Calculated properties

Within GGA-PBEsol, a neutral N vacancy (next to 2 Ti and 4 Zr) in ZrTiN2 [P4/mmm] (32-atom cell, from the pure elements) is found to have a formation energy of 3.41 eV.
A neutral O interstitial in SnSi2Ge3 [P3m1] (24-atom cell, from the pure elements) was studied in r²SCAN, where its formation energy equals -2.35 eV.